HSE06 on r2SCAN geometries run on amorphous InGaZnO4, O atom (bonded to 2 Ga and 1 Zn; 2.59 Å from the defect) at interstitial H (charge -1; as H on metal; nearest metals In at 1.9 Å, In at 2.2 Å, Ga at 2.6 Å, Ga at 2.6 Å and Zn at 2.8 Å) (remark: such values missed their lab check; a learned potential made the glass; usually not the lowest form at this charge) finished: C_Q(¹⁷O) = 5.21 MHz